Calculated properties

Formula & Symmetry & System & measured & Method & Remark & Result \\
\hline
Pb3S2Se & P-3m1 & +1.5% uniaxial strain along [0001] & - & DFT-PBE & - & mean atomic volume 28.1 Å³/atom \\
BiFeO$_3$ & R3c & at 5 GPa & BiFeO3 (R3c) at ambient pressure: ordered moment = 3.75 μB (for Fe) & AM05 & - & largest single-site spin moment (m$_{max}$) 3.526 μB \\
Pd$_2$CoNiTi$_2$Si$_2$ & Pm & - & - & DFT-PBE & - & average DOS within approximately ±0.2 eV of the Fermi level 0.709 states/eV per atom \\
CuBiCl$_4$ & Cmmm & - & - & SevenNet-l3i5 (machine-learned potential) & without LO-TO splitting & top zone-centre optical mode 256 cm^-1 \\